DFT results

- NaSe (Cmce): HSE06 computed energy gap 1.87 eV
- MoGaO4 (Cmmm): HSE06 Debye temperature from elastic constants 687.7 K
- LiRhIn2 (Fm-3m): HSE06 near-Fermi-level density of states (DOS, window half-width ≈ 0.2 eV) 0.298 states/eV per atom, Fermi-surface average of v_F 11.12 10⁵ m/s
- V3W5 (Im-3m), -0.75% biaxial strain in the (110) plane: PBEsol (remark: without LO-TO splitting) top zone-centre optical mode 311 cm-1